## Sr2CuInO3Se (P4/nmm, #129), in the Sr2CuInO3S lattice
hybrid DFT (HSE06) results
lowest optical-branch frequency at the BZ center (negative for an imaginary mode): -57.97 1/cm

## Hf2ZnGa (P4/mmm, #123)
DFT-PBEsol results
lowest optical-branch frequency at the BZ center (negative for an imaginary mode): 87.43 1/cm

## MgAlSiN3 (P2_1, #4)
DFT (r2SCAN) results
lowest optical-branch frequency at the BZ center (negative for an imaginary mode): 245.6 1/cm

## CdMg2S2Se (R3m), at 4 GPa
hybrid DFT (HSE06) results
lowest optical-branch frequency at the BZ center (negative for an imaginary mode): 40.33 1/cm

## CaF2-type NiSi2, biaxial ε_∥ = +0.75%, (110) plane
DFT (r2SCAN) results
lowest optical-branch frequency at the BZ center (negative for an imaginary mode): 305.8 1/cm

## BaAsH (P2_1/m, #11)
DFT (r2SCAN) results
lowest optical-branch frequency at the BZ center (negative for an imaginary mode): 51.77 1/cm

## tetragonal BiOBr (P4/nmm)
DFT-PBEsol results
lowest optical-branch frequency at the BZ center (negative for an imaginary mode): 65.28 1/cm

## CsLaTe2 (R-3m, #166)
optB88-vdW results
lowest optical-branch frequency at the BZ center (negative for an imaginary mode): 54.73 1/cm

## Ga4AlN4As (I-4m2, #119), at 5 gigapascals
DFT (r2SCAN) results
lowest optical-branch frequency at the BZ center (negative for an imaginary mode): 76.17 1/cm

## Cr2In (I4/mmm, #139)
PET-OMat-S (machine-learned potential) results
lowest optical-branch frequency at the BZ center (negative for an imaginary mode): 145.1 1/cm

## Fe4Al3 (I4/mmm)
MEAM (force field) results
lowest optical-branch frequency at the BZ center (negative for an imaginary mode): 100.9 1/cm

## CoAuAg2 (R3m, #160), in the PtAuAg2 lattice
DFT (r2SCAN) results
lowest optical-branch frequency at the BZ center (negative for an imaginary mode): 36.00 1/cm